First-principles data

| Crystal | System | Functional | Remark | CN_eff (cation layer 1 from the higher-E_vac side) | CN_eff (cation layer 2 from the higher-E_vac side) | CN_eff (cation layer 3 from the higher-E_vac side) | CN_eff (cation layer 4 from the higher-E_vac side) | CN_eff (cation layer 5 from the higher-E_vac side) | CN_eff (cation layer 6 from the higher-E_vac side) |
|---|---|---|---|---|---|---|---|---|---|
| freestanding (112)-oriented tetragonal Hf₀.₅Zr₀.₅O₂ (P42/nmc) thin film with a thickness of 8 cation layers | 1 HCl adsorbed on each side of the slab per 37 Å² cell, Hf and Zr on alternating planes, indexed to a 3.6 × 3.6 × 5.2 Å bulk cell | r2SCAN+rVV10 | not checked against measurements; it may have no barrier to the lower form; sensitive to the arrangement of H; only metastable | 5.6 | 6.0 | 6.8 | 6.5 | 6.5 | 7.1 |